In3Zr12Sc (P4/mmm) by DFT (r2SCAN) => Im ε_inter at ħω = 3 eV 14, Im ε_inter at ħω = 5 eV 6.7
YCa3S4 (Cmmm) by DFT (r2SCAN) => Im ε_inter at ħω = 0.5 eV 0.06, Im ε_inter at ħω = 0.75 eV 0.03, Im ε_inter at ħω = 1 eV 1.4, Im ε_inter at ħω = 1.25 eV 0.88, Im ε_inter at ħω = 1.5 eV 0.51, Im ε_inter at ħω = 2 eV 0.32
GaIn3Ba (I4mm) by DFT (r2SCAN) => Im ε_inter at ħω = 0.5 eV 54, Im ε_inter at ħω = 0.75 eV 26, Im ε_inter at ħω = 1 eV 25, Im ε_inter at ħω = 1.25 eV 27, Im ε_inter at ħω = 1.5 eV 30, Im ε_inter at ħω = 2 eV 26
Ga6InMg6 (Immm) by DFT (r2SCAN) => Im ε_inter at ħω = 3 eV 7.7, Im ε_inter at ħω = 5 eV 1.6
Ga4IrNi3Ca2 (P-4m2) by DFT (r2SCAN) => Im ε_inter at ħω = 0.5 eV 107, Im ε_inter at ħω = 0.75 eV 56, Im ε_inter at ħω = 1 eV 38, Im ε_inter at ħω = 1.25 eV 30, Im ε_inter at ħω = 1.5 eV 26, Im ε_inter at ħω = 2 eV 16
Al2CuNi3Ti2 (P3m1) by DFT (r2SCAN) => Im ε_inter at ħω = 3 eV 19, Im ε_inter at ħω = 5 eV 6.3
PdCa2SrBa (P4/mmm) by DFT (r2SCAN) => Im ε_inter at ħω = 0.5 eV 41, Im ε_inter at ħω = 0.75 eV 41, Im ε_inter at ħω = 1 eV 31, Im ε_inter at ħω = 1.25 eV 18, Im ε_inter at ħω = 1.5 eV 14, Im ε_inter at ħω = 2 eV 7.1
Ag3Te2Se (Immm) by DFT (r2SCAN) => Im ε_inter at ħω = 3 eV 0.59, Im ε_inter at ħω = 5 eV 7.2
Au7MgCa2 (P-4m2) by DFT (r2SCAN) => Im ε_inter at ħω = 0.5 eV 98, Im ε_inter at ħω = 0.75 eV 50, Im ε_inter at ħω = 1 eV 29, Im ε_inter at ħω = 1.25 eV 17, Im ε_inter at ħω = 1.5 eV 15, Im ε_inter at ħω = 2 eV 11
CaIr2In5 (Immm) by DFT (r2SCAN) => Im ε_inter at ħω = 3 eV 9.7, Im ε_inter at ħω = 5 eV 6.8
Pd4Sc2LuSi4 (Immm) by DFT (r2SCAN) => Im ε_inter at ħω = 3 eV 15, Im ε_inter at ħω = 5 eV 8.2
Pt2RhMg3 (P4/mmm) by DFT (r2SCAN) => Im ε_inter at ħω = 3 eV 8.5, Im ε_inter at ħω = 5 eV 4.9
Y2Ru3Zn (R-3m) by DFT (r2SCAN) => Im ε_inter at ħω = 3 eV 15, Im ε_inter at ħω = 5 eV 6.5
Zr2Si (P-62m) by DFT (r2SCAN) => Im ε_inter at ħω = 0.5 eV 45, Im ε_inter at ħω = 0.75 eV 22, Im ε_inter at ħω = 1 eV 24, Im ε_inter at ħω = 1.25 eV 34, Im ε_inter at ħω = 1.5 eV 37, Im ε_inter at ħω = 2 eV 24
BeTi (Pm-3m) by DFT (r2SCAN) => Im ε_inter at ħω = 3 eV 20, Im ε_inter at ħω = 5 eV 5.4
Re2SbO6 (C2/c) by DFT (r2SCAN) => Im ε_inter at ħω = 0.5 eV 13, Im ε_inter at ħω = 0.75 eV 16, Im ε_inter at ħω = 1 eV 12, Im ε_inter at ħω = 1.25 eV 11, Im ε_inter at ħω = 1.5 eV 11, Im ε_inter at ħω = 2 eV 4.8